Computed values

low-density amorphous structure of InGaZnO4 at 5.24 grams per cubic centimetre, Ga atom (bonded to 4 O; 3.42 Å from the defect) at interstitial H (charge -1; as H on metal; nearest metals Ga at 1.6 Å, In at 2.7 Å, Ga at 2.7 Å, Ga at 2.9 Å and Zn at 2.9 Å) by DFT-r2SCAN (remark: such values missed their lab check; a learned potential made the glass; usually not the lowest form at this charge) → ⁷¹Ga C_Q -7.4 MHz, ηQ 0.17